DFT-PBE gives the (110) surface of CoNiSi4 (I41/amd) (5.7 Å film) a surface energy γ of 1.58 J m-2.

CHGNet 0.3.0 (machine-learned potential) gives a zinc-blende gallium(III) phosphide(110) slab (17.3 Å film) a surface energy γ of 0.41 J m-2. When the (110) surface of GaP (F-43m) is measured, the surface energy is 1.9 J/m² (zinc-blende, (110) face).

PET-OMat-S (machine-learned potential) predicts that a monoclinic AgCu2Al3(100) slab (C2, No. 5) (4.5 Å film) has a surface energy γ of 0.65 J m-2.

optB88-vdW predicts that a tetragonal ordered Ge0.5Si0.5O2(001) slab (P-42_1m, No. 113) (11.1 Å film) (remark: doubtful: it includes the strain energy of another functional's geometry) has a surface energy γ of 2.48 J m-2.

vdW-DF gives a (010) slab of orthorhombic tantala (Ta2O5) (Cmmm, No. 65) (19.5 Å film) (remark: doubtful: it includes the strain energy of another functional's geometry) a surface energy γ of 0.63 J m-2.

SevenNet-0+D3(BJ) (machine-learned potential) predicts that a (11-20) slab of rhombohedral silicon carbide (SiC) (R3m, No. 160) (7.7 Å film) has a surface energy γ of 2.20 J m-2. As measured, SiC (hexagonal, P63mc) has a mean surface energy of 3 J/m².

WC gives a tetragonal TiAu4(110) slab (I4/m, No. 87) (4.5 Å film) (remark: doubtful: it includes the strain energy of another functional's geometry) a surface energy γ of 1.32 J m-2.

DFT (LDA) predicts that a tetragonal Cd3F2Br4(100) slab (I4/mmm, No. 139) (15.8 Å film) has a surface energy γ of 0.23 J m-2.

MACE-MPA-0 (machine-learned potential) predicts that an orthorhombic InGa2N3(010) slab (Imm2, No. 44) (10.0 Å film) has a surface energy γ of 1.46 J m-2.

DFT-r2SCAN gives a trigonal SrZn2Sb2(11-20) slab (P-3m1, No. 164) (9.0 Å film) (remark: doubtful: it includes the strain energy of another functional's geometry) a surface energy γ of 0.48 J m-2.

DFT-PBE gives a monoclinic MnFeB8(110) slab (P2/m, No. 10) (5.0 Å film) a surface energy γ of 1.75 J m-2.

DFT (LDA) predicts that a tetragonal YZnAsO(100) slab (P4/nmm, No. 129) (7.9 Å film) (remark: doubtful: it includes the strain energy of another functional's geometry) has a surface energy γ of 1.10 J m-2.

PET-OMat-S (machine-learned potential) gives an orthorhombic CSi2(100) slab (Imm2, No. 44) (4.8 Å film) a surface energy γ of 1.78 J m-2.

DFT-r2SCAN predicts that an orthorhombic ordered Sn0.5Ge0.5O2(010) slab (Cmmm, No. 65) (13.1 Å film) (remark: doubtful: it includes the strain energy of another functional's geometry) has a surface energy γ of 1.32 J m-2.

rVV10 predicts that a CaF2-type cobalt disilicide(111) slab (12.4 Å film) (remark: doubtful: it includes the strain energy of another functional's geometry) has a surface energy γ of 1.55 J m-2.

DFT-PBE gives the (110) surface of NiCuAl2 (P4/mmm) (6.1 Å film) (remark: doubtful: it includes the strain energy of another functional's geometry) a surface energy γ of 1.25 J m-2.

DFT-PBEsol predicts that the (0001) surface of beta-Ge3N4 (P63/m) (7.7 Å film) has a surface energy γ of 2.16 J m-2.

DFT-PBEsol predicts that the (10-10) surface of HfWN2 (P-3m1) (5.0 Å film) has a surface energy γ of 0.93 J m-2.

PET-OMat-S (machine-learned potential) predicts that a cubic V2MoRu(110) slab (Fm-3m, No. 225) (8.5 Å film) has a surface energy γ of 2.70 J m-2.

DFT-PBE predicts that the (11-20) surface of Nb2MoCN2 (P-6m2) (4.4 Å film) has a surface energy γ of 2.64 J m-2.

PET-OMat-S (machine-learned potential) gives a (110) slab of cubic titanium (Ti) (Fm-3m, No. 225) (5.7 Å film) a surface energy γ of 1.77 J m-2. In the lab, Ti (P63/mmc) shows a mean surface energy of 1.7 J/m².

PBEsol+D3(BJ) gives an orthorhombic ordered Sn0.5Si0.5O2(100) slab (Pmn2_1, No. 31) (5.9 Å film) (remark: doubtful: it includes the strain energy of another functional's geometry) a surface energy γ of 1.42 J m-2.

SevenNet-0 (machine-learned potential) gives a tetragonal RuCoAl2(110) slab (P4/mmm, No. 123) (8.2 Å film) a surface energy γ of 2.31 J m-2.

PET-OMat-S (machine-learned potential) gives a trigonal ordered Ga0.5Al0.5Sb(11-20) slab (P3m1, No. 156) (6.6 Å film) a surface energy γ of 0.46 J m-2.

DFT-PBEsol predicts that a trigonal AuCuSn2(11-20) slab (P-3m1, No. 164) (6.3 Å film) has a surface energy γ of 0.92 J m-2.

DFT-PBE gives a rhombohedral RhCo(10-11) slab (R-3m, No. 166) (4.5 Å film) (remark: doubtful: it includes the strain energy of another functional's geometry) a surface energy γ of 2.34 J m-2.

PET-OMAD-S (machine-learned potential) gives the (11-20) surface of Ti2InC (P63/mmc) (4.7 Å film) a surface energy γ of 2.32 J m-2.

DFT-PBEsol gives the (110) surface of LiVF4 (I41/a) (6.9 Å film) a surface energy γ of 0.39 J m-2.

DFT-PBEsol predicts that a tetragonal Ir2Cu(101) slab (I4/mcm, No. 140) (5.3 Å film) has a surface energy γ of 1.88 J m-2.

DFT (LDA) predicts that an orthorhombic ordered Zr0.5Ti0.5Si(100) slab (Pmn2_1, No. 31) (7.4 Å film) (remark: doubtful: it includes the strain energy of another functional's geometry) has a surface energy γ of 2.18 J m-2.

DFT-PBEsol predicts that a zinc-blende hafnium monocarbide(110) slab (8.8 Å film) has a surface energy γ of 2.14 J m-2. When HfC (phase not stated) is measured, the mean surface energy is 2.13 J/m² (1723 K, multiphase equilibrium).

PBEsol+D3 predicts that a cubic gallium(III) nitride(110) slab (9.5 Å film) (remark: doubtful: it includes the strain energy of another functional's geometry) has a surface energy γ of 2.28 J m-2.